Simulation summary

Al2PuCmO6 (Cm) / r2SCAN+U / site moments (Pu) -4.47 μB / site moments (Cm) 6.45 μB
YKAs2O7 (C2) / DFT (r2SCAN) / electron density of states mass 0.54 m_e / effective density of conduction states at 300 K 1e+19 per cm³ / distance to the next conduction band 1.87 eV / hole mass 9.4 m_e / hole density of states mass 15 m_e / effective density of valence states at 300 K 1.4e+21 per cm³
Cr9W4 (R-3m) / DFT (r2SCAN) / electrons per atom (filled shells, W 5d) 4.9 / band centre from the Fermi level (filled shells, W 5d) -2.71 eV / electrons per atom (filled shells, Cr 3d) 5.1 / band centre from the Fermi level (filled shells, Cr 3d) -2.23 eV
Au3AgCa4 (Pmm2) / DFT (r2SCAN) / field gradient Vzz (Ag) 6.18 ×10²¹ V/m² / field gradient's asymmetry (Ag) 0.66
Ga5PtPdBa (Imm2) / DFT (r2SCAN) / permittivity at 633 nm (ε1) -10 / permittivity at 633 nm (ε2) 21
Ba4LaTa10O30 (Imm2) / DFT (r2SCAN) / field gradient Vzz (La) 14.8 ×10²¹ V/m² / field gradient's asymmetry (La) 0.10 / quadrupole coupling size (La) 73.8 MHz / highest NQR line (La) 15.8 MHz
Au2Sc7Te2 (Imm2) / DFT (r2SCAN) / volume 23 Å³ per atom
GaNbY (P4/nmm) / DFT (r2SCAN) / absorption of a small sphere in water (400 to 700 nm) 16 μm²/μm³ / absorption of a small sphere in water (700 to 1350 nm) 4.7 μm²/μm³
Ru5TaZr2B2 (P4/mbm) / DFT (r2SCAN) / states at Fermi level with spin-orbit coupling 0.26 per eV per atom / cohesive energy with spin-orbit coupling 6.88 eV/atom
CuKCl2F (I4/mcm) / DFT (r2SCAN) / distance to the next valence band of its spin 0.47 eV
IrNi4Y2As3 (P-4m2) / DFT (r2SCAN) / resistivity times mean free path along worst axis 58.0 ×10⁻¹⁶ Ω m²
ZrSc2Rb2S6 (C2/m) / r2SCAN+rVV10 shifted to the HSE06 gap / refractive index at long wavelengths 2.32 / electronic permittivity 5.37 / refractive index at 589 nm 2.49 / birefringence at long wavelengths 0.201 / birefringence at 589 nm 0.289 / onset of direct absorption at 1 per μm 3.21 eV